First-principles data

GdLuPb (P63/mmc)
functional: r2SCAN
net magnetization: 2.9 μ_B/atom

In2TiZr (P4/mmm, no. 123)
functional: r2SCAN
net magnetization: 0.0 μ_B/atom